Si on C's site near the interface of nitrided SiO2 on the polar faces of 4H-SiC, 3.8 Å into the 4H-SiC from interface 1, the Si face, (0001), of 4H-SiC against nitrided SiO2, at a site bonded to 4 Si by HSE (remark: one site in one model; shallow levels aren't counted) -> equilibrium defect charge at EF − EV = 0, referenced to the 4H-SiC valence band 1 e, q at EF = E_CBM (4H-SiC) 0.00 e
β-Si3N4(0001) with surface densities of 6.0 nm⁻² for NH2 and 6.0 nm⁻² for NH, band of the symmetric Ru-C stretch of C bonded to O and Ru (one mode per cell) at the reacting site after the step Ru(chd)(CO)3 → Ru(chd)(CO)2* + CO (chd = 1,3-cyclohexadiene), A_cell = 1.5 nm² by r2SCAN+rVV10 (remark: the product may have lower forms; less sure, as it couples to atoms that were held) -> band composition (share of the assigned motion) 67 %
amorphous In-Ga-Zn oxide (In:Ga:Zn = 1:4:1), Ga atom (bonded to 4 O; to 5 O without the defect; 3.10 Å from the defect) at interstitial H (charge -1; as a hydroxyl; nearest metals Ga at 2.4 Å, Ga at 2.7 Å, In at 2.8 Å, In at 3.0 Å and Ga at 3.1 Å) by r²SCAN (remark: such values missed their lab check; a learned potential made the glass; metals trap two of the electrons, and in HSE06 such forms are almost never as stable as charge +1) -> C_Q(⁷¹Ga) 15.2 MHz, ηQ 0.66
adsorbed cobalt cluster of 4 atoms on clean AlN(10-10), lowest-energy structure found, unreacted with the surface by r2SCAN+rVV10 (remark: this method missed its lab check; the reference is hcp Co, though this method puts fcc lower) -> ΔE per atom relative to bulk metal 1.47 eV
aqueous reaction between the NH2O⁻ anion and Si(SiH3)F2-H (a cluster analogue of silicon) that breaks the Si–H bond, with 3 extra explicit water molecules and 1 M etchant, via an associative route by PBE0-D3(BJ)/SMD//B3LYP-D4 (remark: this method missed its lab check) -> G_rel of the reactant complex (RC) at 25 °C, with the infinitely separated reactants set to zero 26.2 kJ mol⁻¹, relative Gibbs energy of intermediate 1 (adduct, 25 °C, separated reactants = 0) -54.8 kJ mol⁻¹, relative Gibbs energy of TS2 (Si-O formation and H transfer, 25 °C, separated reactants = 0) -11.1 kJ mol⁻¹, Gibbs free energy of the second intermediate (adduct) relative to the separated reactants at 25 °C -30.3 kJ mol⁻¹, ΔG(TS3) vs. separated reactants, Si–H bond breaking with H transfer, T = 25 °C -10.1 kJ mol⁻¹, Gibbs free energy of the product complex relative to the separated reactants at 25 °C -128.5 kJ mol⁻¹
GaAl3P4 (space group P-43m, no. 215), tantalum substituting for aluminum (Ta_{Al}), ordered alloy by r²SCAN (remark: the spin is unsure) -> unpaired electron count at charge +2 0.0, unpaired electron count at charge +1 1, unpaired electron count at charge 0 2, on-site magnetic moment of Ta in the +1 charge state, integrated over the PAW sphere 0.59 Bohr magnetons, on-site magnetic moment of Ta in the 0 charge state, integrated over the PAW sphere 1.14 Bohr magnetons
amorphous oxide of In and Zn in the atomic ratio 2:1, O atom (bonded to 2 In and 1 Zn at 1.98 to 2.27 Å), non-defective cell, melt-quench realization 3 by r²SCAN (remark: such values missed their lab check; a learned potential made the glass) -> ¹⁷O quadrupole coupling C_Q (eQV_zz/h) 1.89 MHz, ηQ 0.86
MoO2Br2-then-SiH3Cl thermal ALD of MoSi2 on Mo/Si-terminated tetragonal MoSi2 (110), doses: 10 Pa for 2 s then 100 Pa for 10 s, with 5 s purges by a mean-field microkinetic model on RPBE//rev-vdW-DF2 (worse than guessing on published processes) (remark: this model missed its lab check; some by-products' volatility is assumed; no growth of MoSi2, with solid SiO2 favoured; that may be false, as this functional puts deposition too far uphill) -> net Mo loading per cycle at T = 100 °C 0.00 atoms/nm², net Si loading per cycle at T = 100 °C 0.00 atoms/nm², net Mo loading per cycle at T = 200 °C 0.0063 atoms/nm², net Si loading per cycle at T = 200 °C 0.013 atoms/nm², net Mo loading per cycle at T = 300 °C 0.00 atoms/nm², net Si loading per cycle at T = 300 °C 0.00 atoms/nm²